Q: What does r²SCAN+U give for the (100) face of Ba<sub>2</sub>W<sub>3</sub>O<sub>10</sub> in C2/m (outermost layer a half layer of O, subsurface O)?
A: The surface energy γ is 0.68 J/m2.

Q: What does DFT-r2SCAN give for the (100) surface of GdRh2 in Fd-3m (ending in half a plane of Gd over 2 Rh)?
A: The surface energy γ is 1.84 J/m2.

Task: estimate the r²SCAN+U result for the (01-12) surface of CrWF6 in R-3 (ending in F over 2 F).
Answer: surface energy γ 0.72 J/m2

Q: What does DFT-r2SCAN give for the (10-10) face of LaIr<sub>3</sub>Ge<sub>2</sub> in P6/mmm (outermost layer a half layer of Ir, subsurface Ge)?
A: The surface energy γ is 1.76 J/m2.

Task: estimate the DFT-r2SCAN result for the (111) face of Co<sub>2</sub>RhPt in P4/mmm (outermost layer Co<sub>2</sub>RhPt, subsurface Co<sub>2</sub>RhPt).
Answer: surface energy γ 1.94 J/m2

Q: What does DFT-r2SCAN give for the (001) surface of CuMoO4-III in P-1 (ending in O over O and Mo)?
A: The surface energy γ is 0.37 J/m2.

Task: estimate the DFT-r2SCAN result for the (311) face of Ba<sub>2</sub>ZnF<sub>6</sub> in Cmce (outermost layer a half layer of F, subsurface 2 F and 2 F).
Answer: surface energy γ 0.45 J/m2

Task: estimate the DFT-r2SCAN result for the (001) face of Ba<sub>5</sub>Si<sub>2</sub>N<sub>6</sub> in P2<sub>1</sub>2<sub>1</sub>2<sub>1</sub> (outermost layer Ba, subsurface BaN) (remark: The ionisation energy lies outside the usual range, so it may be wrong).
Answer: surface energy γ 0.75 J/m2